Task: estimate the r2SCAN with HSE06 band edges + a hydrogenic model with r2SCAN's band mass result for a Ga_Mg center in ordered Mg₀.₁₂₅Zn₀.₈₇₅Se in F4̄3m, No. 216 (ordered alloy) (remark: the host's gap may be too narrow; this method missed its lab check).
Answer: (1+/0) donor level above the valence band 2.47 eV and (1+/0) donor level below the conduction band 0.02 eV

Task: estimate the HISS result for a Sb_Y center in bixbyite yttrium(III) oxide (Y site, CN = 6 (O), d_avg = 2.28 Å, M = 1 μB (q = +1), 0 μB (q = 0)) (remark: one charge is never the lowest (negative U); this method missed its lab check).
Answer: (1+/0) donor level above the valence band 3.19 eV and (1+/0) donor level below the conduction band 3.23 eV